First-principles data

formula	space group	system	theory	result
Ba2ZrSe2S2	I4/mmm	(001) surface	r2SCAN meta-GGA	surface energy 0.32 J/m2
Ca2Sn2OsO24S5	P1	-	r2SCANh	energy of formation -1.71 eV/atom
Ti4NiTe8	P3m1	-	r2SCAN meta-GGA	shear modulus 26 GPa; Young's modulus 64 GPa
Pd3SbS5	P212121	-	r2SCAN meta-GGA	bulk modulus 55 GPa